## the gas-phase dissociation HfCl2Br2 → HfCl2Br + Br
B2GP-PLYP-D3(BJ)//ωB97X-D3(BJ) results
remark: not checked against measurements
BDE at 0 K: 4.61 eV

## the gas-phase dissociation CoMe(CO)4 → Co(CO)4 + CH3
r2SCAN-D4//ωB97X-D3(BJ) results
remark: not checked against measurements; the double hybrid and the other functionals disagree
BDE at 0 K: 1.66 eV

## YCl₂(SH) → YCl(SH) + Cl (gas phase)
B2GP-PLYP-D3(BJ)//ωB97X-D3(BJ) results
remark: not checked against measurements
BDE at 0 K: 5.29 eV

## gas-phase dissociation SiF4(thf) → SiF3(thf) + F, thf: tetrahydrofuran
B2GP-PLYP-D3(BJ)//ωB97X-D3(BJ) results
remark: not checked against measurements
BDE at 0 K: 6.81 eV

## the gas-phase dissociation FeI2(CO)3 → FeI(CO)3 + I
B2GP-PLYP-D3(BJ)//ωB97X-D3(BJ) results
remark: not checked against measurements; a ground state's spin is unsure
BDE at 0 K: 0.88 eV

## gas-phase dissociation Si(nPr)Cl3 → SiCl3 + nPr
PBE0-D3(BJ)//ωB97X-D3(BJ) results
remark: not checked against measurements
BDE at 0 K: 3.72 eV

## gas-phase dissociation Hf(NH2)2(NMe2)2 → Hf(NH2)(NMe2)2 + NH2
PBE0-D3(BJ)//ωB97X-D3(BJ) results
remark: not checked against measurements
BDE at 0 K: 4.42 eV

## the gas-phase dissociation WO2Me → WO2 + CH3
PBE0-D3(BJ)//ωB97X-D3(BJ) results
remark: not checked against measurements
BDE at 0 K: 3.44 eV

## gas-phase dissociation ZnCl(hfac) → Zn(hfac) + Cl, hfac: hexafluoroacetylacetonato
B2GP-PLYP-D3(BJ)//ωB97X-D3(BJ) results
remark: not checked against measurements
BDE at 0 K: 4.38 eV

## PtCl(CO)₂ → Pt(CO)₂ + Cl (gas phase)
ωB97M-V//ωB97X-D3(BJ) results
remark: not checked against measurements
BDE at 0 K: 2.14 eV

## ReO₂F → ReOF + O (gas phase)
r2SCAN-D4//ωB97X-D3(BJ) results
remark: not checked against measurements
BDE at 0 K: 7.14 eV

## ZrOCl₂ → ZrCl₂ + O (gas phase)
ωB97M-V//ωB97X-D3(BJ) results
remark: not checked against measurements
BDE at 0 K: 7.55 eV

## gas-phase dissociation MoCpMe → MoMe + Cp
r2SCAN-D4//ωB97X-D3(BJ) results
remark: not checked against measurements
BDE at 0 K: 2.97 eV

## reaction Al(SH)₃(g) → Al(SH)₂(g) + SH(g)
ωB97M-V//ωB97X-D3(BJ) results
remark: not checked against measurements
BDE at 0 K: 4.02 eV

## AsOF₂ → AsOF + F (gas phase)
PBE0-D3(BJ)//ωB97X-D3(BJ) results
remark: not checked against measurements
BDE at 0 K: 2.53 eV

## gas-phase dissociation c-C4H2F6 → C4HF6 (SMILES FC1(F)[CH]C(F)(F)C1(F)F) + H, parent molecule: 1,1,2,2,3,3-hexafluorocyclobutane
r2SCAN-D4//ωB97X-D3(BJ) results
remark: not checked against measurements
BDE at 0 K: 4.18 eV

## CoCl₂(PH₃) → CoCl(PH₃) + Cl (gas phase)
B2GP-PLYP-D3(BJ)//ωB97X-D3(BJ) results
remark: not checked against measurements
BDE at 0 K: 3.02 eV

## the gas-phase dissociation PtBr → Pt + Br
CCSD(T)//ωB97X-D3(BJ) results
remark: not checked against measurements; a ground state's spin is unsure
BDE at 0 K: 2.84 eV

## ReH₂ → ReH + H (gas phase)
ωB97M-V//ωB97X-D3(BJ) results
remark: not checked against measurements; a ground state's spin is unsure
BDE at 0 K: 2.48 eV

## gas-phase dissociation MoCl3(NCMe) → MoCl2(NCMe) + Cl, NCMe: acetonitrile
r2SCAN-D4//ωB97X-D3(BJ) results
remark: not checked against measurements
BDE at 0 K: 2.98 eV

## gas-phase dissociation Rh(hfac)(CO) → Rh(CO) + hfac, hfac: hexafluoroacetylacetonato
B2GP-PLYP-D3(BJ)//ωB97X-D3(BJ) results
remark: not checked against measurements
BDE at 0 K: 3.78 eV

## reaction AlH(PH₃)(g) → AlH(g) + PH₃(g)
r2SCAN-D4//ωB97X-D3(BJ) results
remark: not checked against measurements
BDE at 0 K: 0.37 eV

## reaction MoH(CO)₂(g) → MoH(CO)(g) + CO(g)
ωB97M-V//ωB97X-D3(BJ) results
remark: not checked against measurements
BDE at 0 K: 1.51 eV

## WO(NH₂)₂ → W(NH₂)₂ + O (gas phase)
r2SCAN-D4//ωB97X-D3(BJ) results
remark: not checked against measurements; a ground state's spin is unsure
BDE at 0 K: 8.10 eV

## Al(O)H → AlO + H (gas phase)
B2GP-PLYP-D3(BJ)//ωB97X-D3(BJ) results
remark: not checked against measurements
BDE at 0 K: 3.21 eV

## the gas-phase dissociation tBuCOOH → (CH3)3CCO + OH, parent molecule: pivalic acid
PBE0-D3(BJ)//ωB97X-D3(BJ) results
remark: not checked against measurements
BDE at 0 K: 4.55 eV

## SF₂Br → SFBr + F (gas phase)
r2SCAN-D4//ωB97X-D3(BJ) results
remark: not checked against measurements
BDE at 0 K: 2.48 eV

## TaOF₃ → TaF₃ + O (gas phase)
PBE0-D3(BJ)//ωB97X-D3(BJ) results
remark: not checked against measurements
BDE at 0 K: 7.90 eV

## the gas-phase dissociation BMe2Et → BMe2 + C2H5
ωB97M-V//ωB97X-D3(BJ) results
remark: not checked against measurements
BDE at 0 K: 4.31 eV

## reaction C₂HF(g) → CF(g) + CH(g), parent molecule: fluoroacetylene
B2GP-PLYP-D3(BJ)//ωB97X-D3(BJ) results
remark: not checked against measurements
BDE at 0 K: 7.52 eV

## gas-phase dissociation Ta(NEt2)3 → Ta(NEt2)2 + NEt2
PBE0-D3(BJ)//ωB97X-D3(BJ) results
remark: not checked against measurements
BDE at 0 K: 3.52 eV

## gas-phase dissociation SnEt2Cl → SnEtCl + C2H5
PBE0-D3(BJ)//ωB97X-D3(BJ) results
remark: not checked against measurements
BDE at 0 K: 1.26 eV